With rev-vdW-DF2, we obtain for GaBNSb (R3m, #160) an a of 3.494 Å and a c lattice constant of 17.46 Å. Calculations on a neutral iron-on-silicon antisite (Fe$_{Si}$) in L21 Co$_{2}$FeSi (32-atom supercell, referenced to the pure elements) with PET-OMat-S (machine-learned potential) yield a formation energy of 1.2 eV. With PBE, we obtain for In3Al2As2Sb3 (Imm2) (remark: doubtful) a Debye temperature from elastic constants of 237.7 K. Calculations on a neutral aluminum-on-arsenic antisite (Al$_{As}$) in ordered AlSb$_{0.25}$As$_{0.75}$ (P$\bar{4}$3m, #215) (32-atom supercell, referenced to the pure elements) with PBEsol+D3(BJ) (remark: doubtful: it includes the strain energy of another functional's geometry) yield a formation energy of 3.4 eV. With rev-vdW-DF2, we obtain for a neutral sulfur vacancy defect (v$_{S}$) in CoSO (P3m1, #156) (27-atom supercell) (remark: doubtful) a density of states within about 0.4 eV of the Fermi energy of 0.881 states/eV per atom and a spin polarization near the Fermi level of -12.88 %. With LDA, we obtain for a neutral magnesium vacancy defect (v$_{Mg}$) in ordered Mg$_{0.5}$Zn$_{0.5}$O (R$\bar{3}$m, #166) (28-atom supercell) an avg. 1NN radial relaxation around the defect (+ outward, − inward) of 0.176 Å and a greatest distance moved by any host atom of 0.180 Å. Calculations on Sn$_{3}$CaSeS$_{3}$ (P4/mmm, #123) with MACE-MPA-0+D3(BJ) (machine-learned potential) yield a G$_{H}$ of 21.04 GPa, a Hill Young's modulus E$_{H}$ of 56.31 GPa, a maximum zone-centre phonon frequency ω$_{max}$ of the modelled cell of 208.2 cm⁻¹ and a ΔE$_{mix}$ vs. Pm$\bar{3}$m CaSn$_{3}$Se$_{4}$ and Pm$\bar{3}$m CaSn$_{3}$S$_{4}$ of 8.599 meV atom⁻¹. With PW91, we obtain for ordered Na$_{0.5}$Li$_{0.5}$GaS$_{2}$ (I$\bar{4}$, #82) (remark: doubtful: the cell and its end members may not have kept one structure) a ΔE$_{mix}$ vs. I$\bar{4}$2d NaGaS$_{2}$ and I$\bar{4}$2d LiGaS$_{2}$ of 18.79 meV atom⁻¹.